Simulation summary

Ge2 Nb2 Sc1 Y1 (space group P4mm, No. 99) / r2SCAN / magnetisation: 0.13 T / spin polarisation at Fermi level: 38 %
Ba4 N12 Te1 (space group R3̄, No. 148) / HSE06 / calculated band gap with spin-orbit coupling: 0.00 eV
palladosilicide (dipalladium silicide) / r2SCAN / states at the Fermi level per eV per atom of its element (Pd 4d): 0.11 / states at the Fermi level per eV per atom of its element (Si 3p): 0.25
LaUCd2Sb2O2 (space group P4mm) / HSE06 / calculated least direct gap: 0.68 eV
K3Ag2MgF9 (space group P4/mmm) / r2SCAN / plasma frequency: 2.35 eV / rms Fermi velocity: 3.87 ×10⁵ m/s / resistivity times mean free path: 38.3 ×10⁻¹⁶ Ω m² / lowest plasma frequency: 0.08 eV / highest plasma frequency: 2.88 eV / resistivity times mean free path along best axis: 25.5 ×10⁻¹⁶ Ω m²
As1 Co1 La1 O6 (space group C2, No. 5) / r²SCAN+U / other spins edge below the valence band top: 0.16 eV / other spins edge above the conduction band bottom: 0.22 eV
HfMnCo2 (space group Fm-3m) / r2SCAN / calculated band gap: 0.00 eV
Ni9 Ti2 Zr1 (space group R3̄m, No. 166) / r2SCAN / interband ε2 (3 eV): 19 / interband ε2 (5 eV): 8.1
Ir3 Si1 Y2 (space group R3̄m, No. 166) / r2SCAN / absorption of a small sphere in water (400 to 700 nm): 14 μm²/μm³ / absorption of a small sphere in water (700 to 1350 nm): 4.2 μm²/μm³
Eu1 Fr2 H4 (space group I4/mmm, No. 139) / r²SCAN+rVV10 shifted to the HSE06 gap / refractive index at long wavelengths: 1.94 / electronic permittivity: 3.78 / refractive index at 589 nm: 1.87 / birefringence at long wavelengths: 0.087 / birefringence at 589 nm: 0.305 / onset of direct absorption at 1 per μm: 1.84 eV
Fe1 Mg30 Mn1 O32 (space group Pmmm, No. 47) / r²SCAN+U / site moments (Mn): 4.19 μB / site moments (Fe): -3.44 μB
Hf1 O6 Sc1 Sr2 (space group C2/m, No. 12) / r2SCAN / field gradient Vzz (Sr): -3.68 ×10²¹ V/m² / field gradient's asymmetry (Sr): 0.35 / quadrupole coupling size (Sr): 27.2 MHz / highest NQR line (Sr): 4.48 MHz / field gradient Vzz (Sc): -0.72 ×10²¹ V/m² / field gradient's asymmetry (Sc): 0.02